According to HSE06-D3(BJ)//r2SCAN+rVV10, the reaction BCl3 → BCl2* + Cl* (dissociative adsorption) on bare β-Si3N4(0001) (in-plane supercell area of 1.50 nm²) (remark: not checked against measurements) has a ΔE_ads of the pre-reaction complex (negative when bound) of -2.03 eV and a product energy relative to the isolated reactants of -4.61 eV. At the HSE06-D3(BJ)//r2SCAN+rVV10 level, the reaction Si-H* + AlMe3 → Si-AlMe2* + CH4 (ligand exchange on a hydrogen-ended surface) on 4H-SiC(0001), with one H on each top Si atom (0.98 nm² cell) (remark: not checked against measurements; on the hexagonally stacked one of this polytype's two terraces) shows a ΔE_ads of the pre-reaction complex (negative when bound) of -0.53 eV, a ΔE_rxn (separated reactants → separated products) of -0.50 eV, a ΔE (separated reactants → adsorbed products, before desorption) of -0.67 eV and a volatile by-product desorption energy of 0.17 eV. At the rev-vdW-DF2//r2SCAN+rVV10 level, the reaction O-SiH3* + H2O → O-SiH2(OH)* + H2 (co-reactant's ligand exchange; following O-H* + SiH3(NiPr2) → O-SiH3* + HNiPr2; the grafted Si is bonded to one O of the surface) on hydroxylated α-Al2O3(0001), with 15.3 bridging OH per nm² (1.37 nm² cell) (remark: not checked against measurements) shows a ΔE_ads of the pre-reaction complex (negative when bound) of -0.63 eV, a ΔE_rxn (separated reactants → separated products) of -1.15 eV, a ΔE (separated reactants → adsorbed products, before desorption) of -1.23 eV and a volatile by-product desorption energy of 0.08 eV. At the HSE06-D3(BJ)//r2SCAN+rVV10 level, the etch step (*O)3SiH + H2O(g) → (*O)2SiH(OH) + *OH (H2O breaking the Si-O back bond) on (101) face of α-cristobalite SiO2 carrying 4.9 Si–H per nm² (simulation cell of 1.63 nm²) (remark: not checked against measurements) shows a ΔE_ads prior to reaction (< 0 when bound) of -0.22 eV, a ΔE (separated reactants → product) of 0.54 eV and a reaction energy at the most favourable site found (product relative to separated reactants) of 0.03 eV. According to RPBE//r2SCAN+rVV10, the reaction NH3(g) + CH3* → NH2* + CH4(g) (exchange with a surface group; the molecule's H atom bonds to the surface group's C atom, and the rest of the molecule stays on the surface) at a surface B atom next to N on GaN (10-10) surface, otherwise clean (neighbouring N site occupied by H, cell area 1.32 nm²) (remark: not checked against measurements) has an adsorption energy of the reactant before it reacts (negative values mean binding) of -1.00 eV, a ΔE_rxn from the separated reactants to the separated products of -0.81 eV, a reaction energy ΔE, separated reactants → adsorbed products (before desorption) of -0.70 eV and an energy of desorption of the gaseous product of -0.11 eV. According to HSE06-D3(BJ)//r2SCAN+rVV10, the ligand transfer F* + SiCl4 → Cl* + SiFCl3, which hands Cl to a top Ga atom (originally bonded to 5 F; already with 1 Cl in place of as many F) on 5-fold site on the GaF3(01-12) surface (surface area of 2.01 nm² per cell) (remark: not checked against measurements) has a ΔE_ads before reaction (negative if bound) of -0.52 eV. At the rev-vdW-DF2//r2SCAN+rVV10 level, the ligand transfer F* + Hhfac → hfac* + HF, which hands hfac to a top Zr atom (originally bonded to 6 F) on ZrF4 in the amorphous phase (surface area of 1.39 nm² per cell) (remark: not checked against measurements; one site of one small amorphous model) shows a ΔE_ads before reaction (negative if bound) of -0.88 eV, a reaction energy before product desorption, relative to the separated reactants of -0.31 eV and an E_rxn for the most stable form of the surface found, isolated reactants to isolated products of -0.13 eV. At the rev-vdW-DF2//r2SCAN+rVV10 level, the reaction O-H* + GaMe2Cl → O-GaMeCl* + CH4 (first ligand exchange) on hydroxylated (010) surface of β-Ga2O3 with terminal and bridging OH densities of 5.8 and 5.8 nm⁻², respectively (A = 1.37 nm² per surface cell) (remark: not checked against measurements) shows an adsorption energy of the reactant before it reacts (negative values mean binding) of -1.35 eV, a ΔE_rxn from the separated reactants to the separated products of -1.36 eV, an energy of reaction from isolated reactants to isolated products, at the best site identified of -2.07 eV, a reaction energy ΔE, separated reactants → adsorbed products (before desorption) of -1.46 eV and an energy of desorption of the gaseous product of 0.10 eV. At the RPBE//r2SCAN+rVV10 level, the reaction H2Se(g) → SeH* + H* (dissociative adsorption; SeH goes to the In atom and H to the P atom) at two bonded surface atoms (bare In and bare P) on clean InP (110) facet (A = 1.47 nm² per surface cell) (remark: not checked against measurements) shows an adsorption energy of the reactant before it reacts (negative values mean binding) of -0.34 eV and a reaction energy ΔE, separated reactants → product of -0.81 eV. According to RPBE//r2SCAN+rVV10, the reaction O-GaEt2* + H2O → O-GaEt(OH)* + C2H6 (co-reactant's ligand exchange; following O-H* + GaEt3 → O-GaEt2* + C2H6; the grafted Ga is bonded to one O and one OH of the surface) on hydroxylated rutile SnO2(110) (4.7 terminal OH nm⁻², 4.7 bridging OH nm⁻²) (A = 1.29 nm² per surface cell) (remark: not checked against measurements; sensitive to the slab's thickness) has an adsorption energy of the reactant before it reacts (negative values mean binding) of -0.31 eV, a ΔE_rxn from the separated reactants to the separated products of -1.35 eV, an energy of reaction from isolated reactants to isolated products, at the best site identified of -1.48 eV, a reaction energy ΔE, separated reactants → adsorbed products (before desorption) of -1.13 eV and an energy of desorption of the gaseous product of -0.23 eV. According to rev-vdW-DF2//r2SCAN+rVV10, the etch step (*NH)2(*O)Si(OH) + HF(g) → (*NH)2SiF(OH) + *OH (HF breaking the Si-O back bond, with a neighbouring group of the surface as the proton's relay) on amorphous Si2N2O with 1.7 NH2, 3.4 OH and 3.4 NH per nm² (at the Si that starts bonded to O at 1.62, O at 1.66, N at 1.70 and N at 1.73 Å, whose 1.66 Å bond breaks, 1.18 nm² cell) (remark: not checked against measurements; one patch of a glass that a learned potential made; one site of one small amorphous model; the surface is metastable, as it has a lower form) has a ΔE_ads prior to reaction (< 0 when bound) of -0.81 eV. According to RPBE//r2SCAN+rVV10, the reaction Pt(MeCp)Me3 → Pt(MeCp)Me2* + Me* (dissociative adsorption) on unpassivated Co(0001) surface (A = 0.84 nm² per surface cell) (remark: not checked against measurements) has an adsorption energy of the reactant before it reacts (negative values mean binding) of 0.51 eV and a reaction energy ΔE, separated reactants → product of 0.46 eV. At the RPBE//r2SCAN+rVV10 level, the etch step (*Si)2(*SiH)SiH + H(g) → (*Si)2SiH2 + *SiH (H• breaking the Si-Si dimer bond; doped with P; P in place of a subsurface Si, two bonds from the site) on Si(100)-(2×1), with one H on each dimer atom (1.18 nm² cell) (remark: not checked against measurements; a state is metallic, and so sensitive to the k-mesh; the radical is already chemically bound) shows a ΔE_ads prior to reaction (< 0 when bound) of -1.29 eV. At the r2SCAN+rVV10 level, the reaction AlCH3(g) + H* → AlH(CH3)* (insertion in a surface bond) at a surface N atom on AlN (000-1) surface, H-covered (H atop 3 of 4 outermost atoms, 1.00 nm² lateral cell) (remark: not checked against measurements) shows a ΔE_ads of the pre-reaction complex (negative when bound) of -1.69 eV and a product energy relative to the isolated reactants of -3.05 eV. According to RPBE//r2SCAN+rVV10, the reaction WF6 → WF5* + F* (dissociative adsorption) on W(110), with half a layer of O in threefold hollows (2×1) (1.13 nm² cell) (remark: not checked against measurements) has an adsorption energy of the reactant before it reacts (negative values mean binding) of 0.64 eV and a reaction energy relative to the separated reactants, product at the best site found of 0.94 eV. At the rev-vdW-DF2//r2SCAN+rVV10 level, the reaction Si(SiH3)4(g) + H* → Si(SiH3)3* + SiH4(g) (exchange with a surface group; the two bonds swap partners) at a surface Ge atom next to Si on H-terminated Si(001)-(2×1) (A = 2.36 nm² per surface cell) (remark: not checked against measurements) shows an adsorption energy of the reactant before it reacts (negative values mean binding) of -0.53 eV and a ΔE_rxn from the separated reactants to the separated products of -0.71 eV.